At the DFT-r2SCAN level, BaPd2Ge2 (P4/nmm, no. 129) shows a states at the Fermi level of 0.52 per eV per atom. At the DFT-r2SCAN level, SrAg2InSn (Imm2, no. 44) shows a states at the Fermi level of 0.40 per eV per atom. At the DFT-r2SCAN level, GaAlBi (P21/m, no. 11) shows a states at the Fermi level of 0.35 per eV per atom. At the DFT-r2SCAN level, Ag4ZnAl (Cmmm, no. 65) shows a states at the Fermi level of 0.24 per eV per atom. According to DFT-r2SCAN, Ca3AgC (P-1, no. 2) has a states at the Fermi level of 0.69 per eV per atom. According to DFT-r2SCAN, BaNiPdSn2 (I-4m2, no. 119) has a states at the Fermi level of 0.67 per eV per atom. At the r2SCAN+rVV10 level, Tb6CoTe2 (Pmc21, no. 26) shows a states at the Fermi level of 0.68 per eV per atom. At the DFT-r2SCAN level, YRh2B2C (I4/mmm, no. 139) shows a states at the Fermi level of 0.33 per eV per atom. According to DFT-r2SCAN, Zr4ZnO2 (Cmcm, no. 63) has a states at the Fermi level of 0.40 per eV per atom. At the DFT-r2SCAN level, Y2Co3Ge5 (Ibam, no. 72) shows a states at the Fermi level of 0.47 per eV per atom. According to r2SCAN+rVV10, Ba2AuSb2 (C2/m) has a states at the Fermi level of 0.049 per eV per atom. According to DFT-r2SCAN, Fe3SnGe (R-3m, no. 166) has a states at the Fermi level of 0.62 per eV per atom. At the DFT-r2SCAN level, VNi3Pt12 (P4/mmm, no. 123) shows a states at the Fermi level of 1.16 per eV per atom. According to DFT-r2SCAN, NiPdBi2 (P-3m1, no. 164) has a states at the Fermi level of 0.57 per eV per atom. According to DFT-r2SCAN, EuIr2B2 (Fddd, no. 70) has a states at the Fermi level of 0.36 per eV per atom. At the DFT-r2SCAN level, Ca6BiO8 (Fm-3m, no. 225) shows a states at the Fermi level of 0.21 per eV per atom.